BaPd4Sb4 (Cmcm) | DFT-r2SCAN | enthalpy of formation: -0.55 eV atom⁻¹
Pt5AlTe2 (I4/mmm, No. 139) | r2SCAN+D4 | enthalpy of formation: -0.54 eV atom⁻¹
PrFeO4 (Cmc2_1, No. 36) | DFT-r2SCAN | enthalpy of formation: -2.25 eV atom⁻¹
Sr16Ni13H48 (Fm-3m, No. 225) | DFT-PBEsol | enthalpy of formation: -0.51 eV atom⁻¹